Within RPBE on r²SCAN geometries, K migration by the vacancy mechanism in W (Pm-3n) (on W's site, paired with a vacancy of W) (remark: the same calculation in r2SCAN missed its lab check on differences between solutes) is found to have an E<sub>a</sub> for diffusion, equilibrium c<sub>v</sub> of 5.02 eV and a Q at fixed vacancy concentration of 1.55 eV.

Within RPBE on rescaled r²SCAN geometries, a free-standing (0001) nanofilm (thickness 0.98 nm) of ditantalum nitride (P-3m1) (6-atomic-layer slab, Ta-terminated on both sides, unrelaxed spacing of 1.26 Å to the subsurface N layer) (remark: this method missed its lab check on elements' work functions) is found to have a Φ of 4.74 eV.

Within r²SCAN molecular dynamics, the recoil ejection of HfF from the surface of hydroxylated monoclinic HfO2(-111), with 2.3 terminal OH and 2.3 bridging OH per nm², then modified (OH replaced by F: 3.1 per nm²) (kick along the outward normal to the group HfF as a whole with ligands that it shared with its neighbours, which has 6 Hf-O and 1 F-Hf bonds to the surface and whose Hf lies 2.01 Å below the highest atom, 1.31 nm² cell at 0 K) (remark: not checked against measurements; may be off, as the trajectory didn't conserve energy well) is found to have an estimated residual outward kinetic energy of HfFO(OH) after escape, for a recoil energy of 20.18 eV of 0.25 eV.

Within RPBE//rev-vdW-DF2, the reaction Mo(CH2CHCH2)Cp(CO)2* → Mo(CH2CCH2)Cp(CO)2* + H* on Mo(321) precovered with 10.8 NH per nm² (1.67 nm² cell) (remark: the clean surface was searched harder than the layer; it binds differently on the clean surface) is found to have a transition-state destabilization relative to the clean surface, both energies referenced to the gas (positive = less stable) of 4.10 eV.

Within r²SCAN+rVV10, polar orthorhombic HfO<sub>2</sub> (space group Pca2_1) with 3.12% of the cations replaced by Si and 3.12% by Sn (fully relaxed, one Hf<sub>30</sub>SiSnO<sub>64</sub> SQS, uniform switching through the tetragonal P4_2/nmc structure) (remark: the tetragonal structure is distorted) is found to have a mean anion displacement relative to the cations of 0.523 angstrom and an effective charge of an anion over its travel of -1.93 e.

a Ge vacancy near the SiO<sub>2</sub>/Si<sub>0.5</sub>Ge<sub>0.5</sub>(001) interface (Si<sub>0.5</sub>Ge<sub>0.5</sub> strained to Si) (at a depth of 9.1 Å in the Si<sub>0.5</sub>Ge<sub>0.5</sub> from interface 2, with 2 Ge + 2 Si as nearest neighbors) was studied in TASK (remark: one site in one model; one charge is only metastable; the same calculation in HSE06 missed its lab check), where its +1/0 CTL relative to the Si<sub>0.5</sub>Ge<sub>0.5</sub> VBM equals -0.53 eV and its -3/-4 CTL relative to the Si<sub>0.5</sub>Ge<sub>0.5</sub> VBM equals 1.32 eV.

Within spin-polarized r²SCAN+rVV10 on geometries relaxed without spin, a short-circuited Mo(110)/Hf<sub>0.5</sub>Zr<sub>0.5</sub>O<sub>2</sub>(001)/Mo(110) capacitor with a polar Pca2_1 film (thickness 8 cation planes, ordered alloy, bcc Mo electrodes strained onto the film, abrupt single-domain, P with respect to cubic fluorite, top interface with its first electrode layer replaced by Ti, P directed toward the top) (remark: the same calculation in HSE06 missed its lab check; a band edge is near the Fermi level in r2SCAN+rVV10, so carriers may spill into the film; electrons in the film probably pin an interface's barrier) is found to have an n-type Schottky barrier with polarisation pointing away from the interface of 1.45 eV, a Schottky barrier for electrons Φ<sub>Bn</sub> (P toward the contact) of 0.28 eV, a hole injection barrier at the electrode from which the polarization points away of 3.14 eV and a p-type SBH (polarization into the interface) of 4.31 eV.

Within r²SCAN, the recoil ejection of O from the surface of uncovered amorphous InGaZnO<sub>4</sub> surface (O launched straight out along the surface normal, 1×O-Zn + 2×O-Ga bonds, 0.90 Å under the highest atom, A = 1.16 nm², T = 0 K) (remark: a learned potential made the glass) is found to have an O–Zn internuclear separation for the bond holding it to the surface before the recoil is applied of 1.83 angstrom, a ⟨d(O-Ga)⟩ to the surface before the kick of 1.89 angstrom, a pre-recoil Bader charge Q<sub>B</sub> of the O that receives the kick of -1.25 e, a mean Bader charge on the bonded Ga neighbors before the kick of 1.85 e and a mean Bader charge on the bonded Zn neighbors before the kick of 1.25 e.